{"compound": "ScTiCu₄In₂", "space_group": "P4/mmm", "method": "HSEsol", "lowest ω_opt(Γ) (< 0 if imaginary) [cm^-1]": 61.36}
{"compound": "rhombohedral BiAlO3", "space_group": "R3c", "method": "r2SCAN", "remark": "without LO-TO splitting", "ω_max(Γ) [cm^-1]": 743}
{"compound": "Rh₂As", "space_group": "Fm3̄m", "method": "MACE-MPA-0 (machine-learned potential)", "lowest ω_opt(Γ) (< 0 if imaginary) [cm^-1]": 219.6}
{"compound": "GeO2", "space_group": "Pbca", "method": "r2SCAN", "εs": 12.0, "experiment": "GeO2 (phase not stated): static permittivity 7.44 (in the basal plane, 298 K, infrared)"}